[PBE0] MnCaBa4Si8B4O28 [Fmm2, #42]: E_f = -3.0 eV/atom